{"formula": "freestanding 2H-WSe2 (monolayer, 2% biaxial tensile strain) with one adsorbed Au atom", "xc": "rev-vdW-DF2", "stable charge state at midgap Fermi level [e]": 0.00}
{"formula": "NbN", "sg": "No. 225", "case": "tensile axis ∥ [211], all other σij = 0", "xc": "PBEsol", "remark": "the same calculation in r2SCAN missed its lab check; in r2SCAN the structure is unstable, or nearly so, even before it's strained; earlier instabilities weren't tested", "ideal tensile strength (ITS, first local maximum in true stress) [GPa]": 41.2}
{"formula": "RuSi", "sg": "No. 221", "case": "Br_i, preferred site, Br from HBr with H2 evolution", "xc": "RPBE on rescaled r2SCAN geometries", "remark": "not checked against measurements; the small cell strains the interstitial, raising its energy", "heat of solution without zero-point correction [eV]": 10.80, "E_sol incl. r2SCAN ZPE [eV]": 10.81}
{"formula": "α-cristobalite SiO2(101) with a single-silanol surface concentration of 4.9 × 10¹⁴ cm⁻²", "case": "reaction Zn-O-H* + AlMe3 → Zn-O-AlMe2* + CH4 (next cycle's ligand exchange; following O-H* + ZnMe2 → O-ZnMe* + CH4 and then O-ZnMe* + H2O → O-Zn(OH)* + CH4; the grafted Zn is bonded to one O and one OH of the surface), cell area 1.63 nm²", "xc": "transition-state theory on RPBE//r2SCAN+rVV10", "remark": "r2SCAN+rVV10 missed its lab check on barriers", "log10 surface reaction rate constant (s⁻¹, from the adsorbed state, 100 °C)": -0.4, "log10 surface reaction rate constant (s⁻¹, from the adsorbed state, 200 °C)": 2.6, "log10 surface reaction rate constant (s⁻¹, from the adsorbed state, 300 °C)": 4.6, "log10 surface reaction rate constant (s⁻¹, from the adsorbed state, 400 °C)": 5.9}
{"formula": "dissociation of adsorbed (CH3)3CNH2 into CH3C(CH2)(CH3)NH2* and H* on Ru(0001) bearing 1.3 1,5-cyclooctadiene per nm²", "case": "1.59 nm² cell, cod: 1,5-cyclooctadiene", "xc": "rev-vdW-DF2", "remark": "this method missed its lab check on clean surfaces' barriers", "energy barrier for the surface reaction from the adsorbed initial state [eV]": 0.70}
{"formula": "reaction Ni(CH2CHCH2)(Cp)* → Ni(cyclo[CCHCHCHCH])(CH2CHCH2)* + H* on Ni/Si-terminated NiSi(010) (axes b < a < c)", "xc": "rev-vdW-DF2", "remark": "this method missed its lab check; the barrier may be far too high, as the path may not begin at the reactant's lowest pose", "energy barrier for the surface reaction from the adsorbed initial state [eV]": 1.25, "apparent activation barrier, referenced to the gas-phase reactant [eV]": -1.42}
{"formula": "amorphous InZnO_x (In/Zn = 1/1)", "case": "Zn atom (bonded to 4 O; 3.90 Å from the defect) at an O vacancy holding two H (charge 0; as two H on metals; the missing O was bonded to 3 In; nearest metals In at 1.9 Å, In at 2.3 Å, In at 2.4 Å, Zn at 3.2 Å and Zn at 3.3 Å)", "xc": "LAK on r2SCAN geometries", "remark": "such values missed their lab check; a learned potential made the glass; includes a lasting rearrangement of the glass", "⁶⁷Zn quadrupole coupling constant (C_Q) [MHz]": 36.1}
{"formula": "CaF2", "sg": "No. 225", "case": "B_Ca", "xc": "DD-RSH-CAM", "remark": "a charge may not be stable; the host's gap may be too wide; this method missed its lab check", "(2-/3-) thermodynamic transition level above the valence band edge [eV]": 12.26, "(2-/3-) thermodynamic transition level below the conduction band edge [eV]": 1.08}